Computed values

Task: estimate the DFT-HSE06 result for KLaPo2 [R-3m].
Answer: computed bandgap energy 1.90 eV

Q: What does DFT-r2SCAN give for AuSc₃N [R3̄c]?
A: The interband imaginary permittivity ε″ at 0.5 eV is 20, the interband imaginary permittivity ε″ at 0.75 eV is 17, the interband imaginary permittivity ε″ at 1 eV is 15, the interband imaginary permittivity ε″ at 1.25 eV is 18, the interband imaginary permittivity ε″ at 1.5 eV is 13 and the interband imaginary permittivity ε″ at 2 eV is 10.

Q: What does r2SCAN+rVV10 shifted to the HSE06 gap give for Tl5Br4F [I4/mmm]?
A: The ordinary refractive index at 589 nm is 2.35 and the index of refraction along c at a wavelength of 589 nm is 2.42.

Q: What does r2SCAN+U give for MoMnF₆ [P1̄]?
A: The avg. Bader charge (Mn) is 1.71 e, the avg. Bader charge (Mo) is 2.66 e and the avg. Bader charge (F) is -0.73 e.